Calculated properties

bilayer of α-In2Se3 (fourfold side down) in AbBcA BcCaB stacking, sites lettered from the bottom, anions in capitals
functional: r2SCAN+rVV10
remark: rough, as the gap is nearly or fully closed; a layer's own planes slip at some shifts, so it may keep its form only by symmetry
interlayer separation measured between the facing planes of atoms: 3.070 angstrom
in-plane rigid-layer mode frequency: 12.5 cm-1
interlayer breathing mode of rigid layers: 20.3 cm-1